{"formula": "Ti2RuPd", "sg": "No. 123", "xc": "r²SCAN", "Ti-3d N(EF) per eV per Ti atom": 1.30, "Ru-4d N(EF) per eV per Ru atom": 0.38, "Pd-4d N(EF) per eV per Pd atom": 0.46}
{"formula": "CaY2Se3", "sg": "No. 164", "xc": "r²SCAN", "Ca-3d N(EF) per eV per Ca atom": 0.17, "Y-4d N(EF) per eV per Y atom": 0.74, "Se-4p N(EF) per eV per Se atom": 0.039}
{"formula": "Ba2MgAu3Al4", "sg": "P-4m2", "xc": "r²SCAN", "Ba-5d N(EF) per eV per Ba atom": 0.75, "Au-5d N(EF) per eV per Au atom": 0.098, "Al-3p N(EF) per eV per Al atom": 0.80}
{"formula": "BaIrSn2", "sg": "Cmcm", "xc": "r²SCAN", "Ba-5d N(EF) per eV per Ba atom": 0.36, "Ir-5d N(EF) per eV per Ir atom": 0.49, "Sn-5s N(EF) per eV per Sn atom": 0.043, "Sn-5p N(EF) per eV per Sn atom": 0.34}
{"formula": "Pt3In8Ga", "sg": "No. 221", "xc": "r²SCAN", "Pt-5d N(EF) per eV per Pt atom": 0.17, "In-5s N(EF) per eV per In atom": 0.083, "In-5p N(EF) per eV per In atom": 0.29, "Ga-4s N(EF) per eV per Ga atom": 0.032, "Ga-4p N(EF) per eV per Ga atom": 0.33}
{"formula": "YbPdTl", "sg": "No. 189", "xc": "r²SCAN", "Yb-5d N(EF) per eV per Yb atom": 0.45, "Yb-4f N(EF) per eV per Yb atom": 0.99, "Pd-4d N(EF) per eV per Pd atom": 0.19, "Tl-6s N(EF) per eV per Tl atom": 0.037, "Tl-6p N(EF) per eV per Tl atom": 0.67}
{"formula": "C36 ScFe2", "xc": "r²SCAN", "Sc-3d N(EF) per eV per Sc atom": 0.48, "Fe-3d N(EF) per eV per Fe atom": 0.48}
{"formula": "HfMoN", "sg": "No. 129", "xc": "r²SCAN", "Hf-5d N(EF) per eV per Hf atom": 0.34, "Mo-4d N(EF) per eV per Mo atom": 0.54, "N-2p N(EF) per eV per N atom": 0.089}